Simulation summary

Compound & Symmetry & Functional & Result \\
\hline
C₂H₆SeSCl₂ & No. 4 & r²SCAN+rVV10 & heat of formation -0.28 eV atom⁻¹ \\
C₁₄H₁₄S₂ & No. 4 & r²SCAN+rVV10 & single-crystal elastic constant C11 15.1 GPa; single-crystal elastic constant C12 7.8 GPa; single-crystal elastic constant C13 6.6 GPa; single-crystal elastic constant C22 14.3 GPa; single-crystal elastic constant C23 7.4 GPa; single-crystal elastic constant C33 19.5 GPa \\